Ta15Ru (space group Pm-3m), neutral Ru-on-Ta antisite (site 4 of 4), 32-atom cell | HSE03 | near-Fermi-level density of states (DOS, window half-width ≈ 0.4 eV): 0.949 states/eV per atom
In4GaB2As7 (space group No. 44), neutral vacant indium site (Va_In) (site 1 of 2), 28-atom cell | DFT (r2SCAN) | average nearest-neighbor outward relaxation at the defect site: -0.256 Å | maximum atomic displacement in the host lattice: 0.454 Å